DFT results

compound  space group  case  theory  remark  formation energy [eV]
MgGeN2 (magnesium germanium nitride)  P3m1  neutral missing nitrogen atom (next to 3 Ge and 1 Mg), 36-atom supercell, elemental reference states  r²SCAN+D3(BJ)  doubtful: it includes the strain energy of another functional's geometry  3.1
Cs2AgYBr6  Fm-3m  neutral cesium self-interstitial, 30-atom supercell, elemental reference states  MACE-MPA-0 (machine-learned potential)  -  0.4
TaNbWSe4S2  -  neutral missing selenium atom (site 2 of 4) in a sheet, 27-atom supercell, elemental reference states  GGA-PBEsol  -  2.8
NaSbTe2  R-3m  neutral missing tellurium atom, 28-atom supercell, elemental reference states  vdW-DF-C09  doubtful: it includes the strain energy of another functional's geometry  2.0